zinc-blende GaAs [F-43m], Mn on Ga's site, charge 0, spin 2, about C3v symmetry, nucleus: Mn with 4 As at 2.50 to 2.52 Å, part of the defect and with the most spin | r2SCAN on HSE06 geometries (remark: transition-metal guests' couplings missed their lab check; the orbital term is left out, and may be large) | isotropic hyperfine constant a of ⁵⁵Mn: -18.3 MHz | axial hyperfine constant b(⁵⁵Mn) (A∥ = A<sub>iso</sub> + 2b): -5.21 MHz
w-AlN, B<sub>Al</sub>–S<sub>N</sub> center, charge state 0, total spin 1/2, point group approx. Cs | DD-PBE0 on HSE06 geometries (remark: this charge is never the stable one) | total net spin on aluminum atoms: 0.28 electrons | total net spin on boron atoms: 0.47 electrons | total net spin on nitrogen atoms: 0.24 electrons | total net spin on sulfur atoms: 0.01 electrons
4H-SiC [No. 186], C antisite on the Si site neighboring a vanadium-for-Si substitution, global-minimum configuration found for each charge state | HSE06 (remark: not checked against measurements) | (0/-) acceptor level above the valence band: 2.05 eV | dε(0/-1)/dP, referenced to the VBM: 16 meV/GPa | linear pressure coefficient of E<sub>CBM</sub> − ε(0/-1): -13 meV/GPa
amorphous In-Ga oxide (In:Ga = 1:2), O atom (bonded to 2 In and 2 Ga; to 1 In and 2 Ga without the defect; 2.58 Å from the defect) at an O vacancy holding one H (charge +1; as H on metal; the missing O was bonded to 1 In and 3 Ga; nearest metals Ga at 1.9 Å, Ga at 1.9 Å, Ga at 2.2 Å, In at 2.3 Å and Ga at 3.4 Å) | r2SCAN (remark: such values missed their lab check; a learned potential made the glass) | ¹⁷O C_Q: -1.24 MHz | quadrupolar asymmetry: 0.62
V at the (11-21)[1-100] symmetric tilt grain boundary of hcp Ru, solute coverage of one atom per 0.84 nm² | RPBE (remark: the same calculation in r2SCAN missed its lab check) | segregation energy at the most stable site, relative to a substitutional site in bulk Ru (negative = favorable segregation): -0.28 eV
bare (10-10)-oriented β-Si<sub>3</sub>N<sub>4</sub> surface, Cl atom (bonded to Si) of intact adsorbed SiH2Cl2, at a coverage of 0.76/nm² | HSE06 ΔSCF on r2SCAN+rVV10 geometries (remark: not checked against measurements; at best metastable, as a reacted form is lower) | E<sub>B</sub>(Cl 2p3/2) − E<sub>B</sub>(Cl 2p3/2, Cl bonded to Si in SiH<sub>2</sub>Cl<sub>2</sub> gas): -0.12 eV
zircon-type ZrSiO<sub>4</sub>, Pt<sub>i</sub> center | DD-RSH-CAM (remark: a lower state may be missing; a charge may not be stable; this method missed its lab check on levels) | spectral width of the emission at T = 300 K (e⁻ capture, initial q = +2): 0.92 eV
BN [F-43m, cubic], B-site Cu, charge +1, spin 3/2, about Td symmetry, nucleus: B with 4 N at 1.54 to 1.57 Å, 2.61 Å from the atom with the most spin, mean of 12 alike | HSE06 (remark: in a test radical the isotropic part was over 25% off the all-electron value) | smallest-magnitude ¹¹B A-tensor principal component: -2.15 MHz | intermediate-magnitude principal value of the ¹¹B hyperfine tensor: -4.54 MHz | ¹¹B principal hyperfine component A<sub>zz</sub> (largest in magnitude): -5.33 MHz | core polarisation term of the ¹¹B isotropic HFCC: 0.26 MHz